Computed values

optB88-vdW run on NaP2S6Yb in P-1, #2 finished: spin moment of Yb = 0.51 μB